Compound & Case & Method & Remark & Onset of the O K-edge absorption (where the cross-section reaches 0.25 Mb) [eV] & Centroid of the O K-edge absorption (over 528 to 548 eV) [eV] & Peak energy of the O K-edge absorption (1st of 2 peaks) [eV] & Peak energy of the O K-edge absorption (2nd of 2 peaks) [eV] \\
\hline
amorphous InGaZnO4 (cooled at 270 K/ps) & O atom (neighbours Zn at 1.92 Å (which has 4 O), Zn at 1.95 Å (4 O), Zn at 1.99 Å (4 O), Zn at 2.03 Å (4 O); 3.13 Å from the defect) at an O vacancy (charge +2; the missing O was bonded to 2 In and 2 Zn; nearest metals In at 2.2 Å, In at 2.4 Å, Zn at 2.7 Å, Zn at 2.9 Å and Zn at 3.1 Å), 1 eV broadening, energy scale calibrated to ZnO's measured peak & r2SCAN with a full core hole & such values missed their lab check; a learned potential made the glass & 532.57 & 538.59 & 534.9 & 541.0 \\